crystal & system & functional & result \\
\hline
the product complex of the gas-phase protolysis InCl3 + HBr → InBrCl2 + HCl & singlet & ωB97X-D3(BJ) & hydrogen–chlorine distance for the bond that the reaction forms 1.29 angstrom; Mayer bond order of the new H–Cl bond made by the reaction 0.93 \\
post-reactive complex in the gas-phase reaction of MoH$_3$Cl$_2$ with H$_2$ to give MoH$_4$Cl and HCl & spin doublet & ωB97X-D3(BJ) & hydrogen–chlorine distance for the bond that the reaction forms 1.28 angstrom; Mayer bond order of the new H–Cl bond made by the reaction 0.95 \\
gas-phase proton-transfer reaction Ta(CH$_3$)$_3$ClF + HF → Ta(CH$_3$)$_3$F$_2$ + HCl & - & ωB97X-D3(BJ) & length of the newly formed H–Cl bond in the second product 1.28 angstrom; H-Cl Mayer BO (bond formed, product 2) 0.99 \\
gas-phase adduct of YCl$_3$ with H$_2$O$_2$ preceding protonolysis to Y(OOH)Cl$_2$ and HCl & multiplicity = 1 & ωB97X-D3(BJ) & hydrogen–chlorine distance for the bond that the reaction forms 2.62 angstrom; Mayer bond order of the new H–Cl bond made by the reaction 0.04 \\
ZnCl$_2$·(CH$_3$)$_3$CNH$_2$ reactant complex preceding gas-phase protolysis to Zn((CH$_3$)$_3$CNH)Cl + HCl & multiplicity = 1 & ωB97X-D3(BJ) & hydrogen–chlorine distance for the bond that the reaction forms 3.00 angstrom; Mayer bond order of the new H–Cl bond made by the reaction 0.00 \\